Simulation summary

w-AlN:B with B at 16.7% of cation sites, 0 GPa, one Al40B8N48 quasirandom supercell, spatially uniform +P to −P switching through P6_3/mmc
functional: r²SCAN+rVV10
remark: not checked against measurements
switching barrier: 299.6 meV per formula unit
energy of the reversed state relative to the start, with the dopants left in place: 1.4 meV per formula unit

wurtzite AlN with Cr on 16.7% of the cation sites, stress-free, one quasi-random Al40Cr8N48 cell, lowest unconstrained path found for polarization reversal in 48 formula units
functional: PBEsol
remark: not checked against measurements; an electronic state is unsure
switching barrier: 80.0 meV per formula unit